DFT results

HSE06 gives the point defect Au$_{\mathrm{i}}^{×}$ in CoAuIn$_3$ intermetallic (P3m1, No. 156) (30-atom cell) (remark: doubtful: the average over energy may be far from the value at the Fermi level itself, and can even change the other way) a DOS within ~0.4 eV of E$_F$ of 0.281 states/eV per atom. PBEsol predicts that the point defect Pb$_{\mathrm{Sn}}$ (site 1 of 3) in Sn$_5$HgSe$_6$ (tin mercury selenide) (C2/m, No. 12) (1 in 15) has a DOS within ~0.4 eV of E$_F$ of 0.300 states/eV per atom. SCAN+rVV10 predicts that Cl1 Cs2 I5 Nb1 (I4mm, No. 107) has a DOS within ~0.4 eV of E$_F$ of 0.774 states/eV per atom. HSEsol predicts that the point defect Te$_{\mathrm{i}}^{×}$ in ordered PtS$_{0.8}$Se$_{0.6}$Te$_{0.6}$ (P3m1, No. 156) (45-atom cell) has a DOS within ~0.4 eV of E$_F$ of 0.187 states/eV per atom. PBEsol predicts that the point defect Hf$_{\mathrm{La}}$ in perovskite LaNiO$_3$ (R-3c, No. 167) (1 in 8) has a DOS within ~0.4 eV of E$_F$ of 0.387 states/eV per atom, a total spin moment per cell of 0.000 μB and a maximum site-projected spin moment of 0.000 μB. PBEsol gives the point defect Hf$_{\mathrm{Al}}^{×}$ in Hf$_3$AlN$_2$ (hafnium aluminum nitride) (P6$_3$/mmc, No. 194) (48-atom cell) a DOS within ~0.4 eV of E$_F$ of 0.354 states/eV per atom. r²SCAN+rVV10 predicts that the point defect V$_{\mathrm{In}}^{×}$ (10-fold site) in In$_5$Al intermetallic (Fmmm, No. 69) (24-atom cell) has a DOS within ~0.4 eV of E$_F$ of 0.444 states/eV per atom. HSE12s predicts that Ti$_4$VAl$_2$C$_3$ (titanium vanadium aluminum carbide) (R-3m, No. 166) has a DOS within ~0.4 eV of E$_F$ of 0.255 states/eV per atom. LDA gives Nb$_2$Mn$_3$Pd intermetallic (P6$_3$/mmc, No. 194) a DOS within ~0.4 eV of E$_F$ of 1.011 states/eV per atom. r²SCAN+SOC predicts that a neutral Sn vacancy in Sr3Ru4Sn4 (I-42m) (33-atom cell) has a DOS within ~0.4 eV of E$_F$ of 0.681 states/eV per atom. LDA gives the point defect Ca$_{\mathrm{Pd}}$ in pyrite-type PdSe$_2$ (1 in 16) a DOS within ~0.4 eV of E$_F$ of 0.549 states/eV per atom. PBEsol+SOC predicts that Co$_7$Pt intermetallic (Fm-3m, No. 225) has a DOS within ~0.4 eV of E$_F$ of 1.191 states/eV per atom, a maximum site-projected spin moment of 1.774 μB and a maximum absolute site-resolved orbital moment m$_{orb}$ of 0.081 μB. PBEsol predicts that Co$_7$Pd$_2$Ni$_5$ intermetallic (P3m1, No. 156) has a DOS within ~0.4 eV of E$_F$ of 1.232 states/eV per atom, a spin polarization near the Fermi level of -59.92 % and a maximum site-projected spin moment of 1.780 μB. r²SCAN+D3(BJ) predicts that the point defect I$_{\mathrm{Se}}$ (site 4 of 7) in ordered TaMoS$_{0.5}$Se$_{3.5}$ (Pm, No. 6) (1 in 14) has a DOS within ~0.4 eV of E$_F$ of 0.412 states/eV per atom. r2SCAN predicts that Ba$_2$Mg$_3$In$_4$Al intermetallic (C222, No. 21) has a DOS within ~0.4 eV of E$_F$ of 0.422 states/eV per atom. rVV10 predicts that HfTaS2Se2 (Cm) has a DOS within ~0.4 eV of E$_F$ of 0.353 states/eV per atom. PBEsol predicts that the point defect Zn$_{\mathrm{In}}$ in TiAuIn$_2$ intermetallic (P4/mmm, No. 123) (1 in 16) has a DOS within ~0.4 eV of E$_F$ of 0.558 states/eV per atom. r²SCAN+SOC gives ZnW17N18 (R3m) (remark: doubtful: the average over energy may be far from the value at the Fermi level itself, and can even change the other way) a DOS within ~0.4 eV of E$_F$ of 0.431 states/eV per atom. rev-vdW-DF2 predicts that Ba$_2$SrIn intermetallic (I-4, No. 82) has a DOS within ~0.4 eV of E$_F$ of 1.265 states/eV per atom. r²SCAN+SOC gives the point defect Y$_{\mathrm{La}}$ in La$_2$Cu$_3$Ga$_4$Al intermetallic (P-4m2, No. 115) (1 in 8) a DOS within ~0.4 eV of E$_F$ of 0.410 states/eV per atom. BEEF-vdW gives a neutral Ga vacancy (site 2 of 2) in Cu11Ga3 (Pm) (28-atom cell) a DOS within ~0.4 eV of E$_F$ of 0.297 states/eV per atom. PBEsol gives the point defect Ag$_{\mathrm{Mo}}$ in MoAl$_5$ intermetallic (R-3c, No. 167) (25% Ag) a DOS within ~0.4 eV of E$_F$ of 0.386 states/eV per atom. rev-vdW-DF2 predicts that PdAg2GaF6 (P-1) (remark: doubtful: the average over energy may be far from the value at the Fermi level itself, and can even change the other way) has a DOS within ~0.4 eV of E$_F$ of 0.283 states/eV per atom. PBEsol gives the point defect V$_{\mathrm{Pd}}^{×}$ (site 2 of 4) in YNb$_2$Pd$_9$ intermetallic (P4/mmm, No. 123) (24-atom cell) a DOS within ~0.4 eV of E$_F$ of 0.708 states/eV per atom.